First-principles data

| Crystal | Symmetry | System | Theory | Result |
|---|---|---|---|---|
| CuFeBr3I | P1 | S substituting for Br (site 2 of 3), substituted fraction x = 1/12 | HSE06 | theoretical gap between the highest occupied and lowest unoccupied levels 1.294 eV; net spin magnetization integrated over the cell 1 μ_B; largest on-site spin moment 3.956 μ_B |
| TiRu3RhAl3 | P4mm | (110) surface, 8.5 Å film | r2SCAN | surface energy per unit area 2.4 J m-2 |